Computed values

| Crystal | Case | Method | Net spin on the atom (in its Voronoi cell) [electrons] |
|---|---|---|---|
| 4H-silicon carbide | arsenic substituting for silicon next to vanadium substituting for silicon, 4H polytype, charge 0, spin 1, on the hexagonal site of Si and the quasi-cubic site of Si, about Cs symmetry, nucleus: Si with 4 C at 1.85 to 1.90 Å, 3.02 Å from the atom with the most spin, mean of 2 alike | r2SCAN on HSE06 geometries | 0.011 |